First-principles data

We ran HSE06 on K2Pb2AsSb in P3m1 and found that its theoretical band gap is 0.58 eV.

We ran HSE06 on a neutral La-on-Sc antisite (La_Sc) (next to 12 Al and 4 Sc) in Al8 La1 Sc3 in Cm (36-site supercell, all Δμ = 0 relative to the elemental phases) (remark: doubtful: it includes the strain energy of another functional's geometry) and found that its formation energy is 0.39 eV.

We ran r2SCAN+SOC on Po1 Te1 Y2 in P4/mmm and found that its electronic density of states near the Fermi level (within about 0.4 eV) is 0.585 states/eV per atom and its mixing enthalpy with respect to Fm-3m YPo and Fm-3m YTe is 10.14 meV atom⁻¹.

We ran LDA on the (100) surface of BaAl2S4 in I422 (11.5 Å film) and found that its electron affinity is 3.15 eV.

We ran PBEsol+SOC on a (10-10) slab of Pd1 Sn1 U1 in P6_3/mmc (film thickness 8.5 Å) and found that its work function Φ is 4.69 eV.

When a substitutional Ge impurity at the Si site (Ge_Si) in B2 Rh5 Sc2 Si1 in P4/mbm (1/4 substitution) is calculated with HSE06, the substitution energy is 0.48 eV.

We ran PET-OMAD-S (machine-learned potential) on Ti4SiC2 in Cmcm and found that its average volume per atom is 12.4 A^3/atom.

We ran HSE06 on the (100) surface of Au8Ag3 in C2/m (4.4 Å film) and found that its theoretical band gap is 0.00 eV.

We ran HSE06 on a (010) slab of Mo2 Ta1 W1 in Immm (film thickness 11.2 Å) and found that its work function Φ is 4.72 eV.

When the (101) surface of Fe2PtPdNi2 in P4/mmm (7.7 Å film) is calculated with PBEsol, the electronic density of states near the Fermi level (within about 0.2 eV) is 1.013 states/eV per atom, the near-EF spin polarization is -58.75 % and the max. atomic spin moment ms is 3.009 μ_B.

When a 2D sheet of Mo3 Nb2 Se10 in Cm (2 ML) is calculated with rVV10, the cleavage energy Ecl is 0.51 J/m^2.

We ran HSE06 on a 2D sheet of Ga2 In1 Te3 and found that its electron affinity is 3.24 eV.

When Mg4SiGeO8 in Pmc21 is calculated with rigid-ion Morse (force field), the Hill shear modulus is 54.76 GPa, the VRH Young's modulus is 142.1 GPa, the largest normal-mode wavenumber at the simulation cell's Brillouin-zone center is 904.0 cm^-1, the mixing enthalpy with respect to Pnma Mg2SiO4 and Pnma Mg2GeO4 is 4.219 meV atom⁻¹, the νH is 0.297 and the polycrystalline P-wave velocity is 7.311 km/s.

When a (010) slab of N5 Ti1 V1 Zr3 in Imm2 (film thickness 8.9 Å) is calculated with LDA (remark: not the ground state; doubtful), the work function Φ is 2.75 eV.

We ran PBEsol on Al2 Bi1 O6 Ti1 in R3 and found that its electronic density of states near the Fermi level (within about 0.4 eV) is 0.377 states/eV per atom, its near-EF spin polarization is 92.60 % and its max. atomic spin moment ms is 0.705 μ_B.

When a (001) slab of Fe1 Li1 O6 Pb2 in C2/c (film thickness 8.5 Å) is calculated with PBEsol (remark: not the ground state), the E_surf is 0.19 J/m^2.

When Ag1 Al2 Mn1 in P4/mmm is calculated with HSE06, the electronic density of states near the Fermi level (within about 0.4 eV) is 0.256 states/eV per atom, the near-EF spin polarization is -9.01 % and the max. atomic spin moment ms is 3.599 μ_B.

We ran BEEF-vdW on a substitutional Ti impurity at the vanadium site (Ti_V) in 1T-VS2 (1/9 substitution) and found that its electronic density of states near the Fermi level (within about 0.4 eV) is 0.592 states/eV per atom, its near-EF spin polarization is 25.90 %, its net spin magnetisation per cell is 6.177 μ_B and its max. atomic spin moment ms is 0.797 μ_B.

We ran EV93 on the (10-11) surface of Fe3Ga2 in R-3m (16.7 Å film) and found that its electronic density of states near the Fermi level (within about 0.2 eV) is 0.646 states/eV per atom, its near-EF spin polarization is -32.00 % and its max. atomic spin moment ms is 2.629 μ_B.

When a neutral Ga-site vacancy (V_Ga) in Ga1 Ti2 in I4/mmm (supercell of 27 atoms, under gallium-rich conditions) is calculated with HSE06 (remark: doubtful: it includes the strain energy of another functional's geometry), the formation energy is 1.86 eV.

We ran PET-MAD-S 1.6 (machine-learned potential) on Ba2 Mo1 O4 in I4/mmm and found that its average volume per atom is 15.5 A^3/atom.

When a (010) slab of P2 Ru3 Ti1 in Pmc2_1 (film thickness 13.6 Å) is calculated with r2SCAN+D3(BJ)-ATM, the work function Φ is 3.98 eV.

We ran HSE06 on AlB2-type ScZn2 (remark: doubtful: it includes the strain energy of another functional's geometry) and found that its heat of formation is -0.37 eV/atom.

When Ga substituting for Ge in SrCu2GeSe4 in Ama2 (1 in 4) is calculated with r2SCAN, the substitution energy is -0.72 eV.